First-principles data

Compound	System	Method	Remark	Quadrupole coupling constant C_Q of ¹¹⁵In [MHz]
amorphous InGaZnO4 quenched at 3 K/ps	In atom (bonded to 6 O at 2.03 to 2.34 Å), defect-free, quenched sample 4	r2SCAN with semicore states	such values missed their lab check, which had only other elements; a learned potential made the glass	-374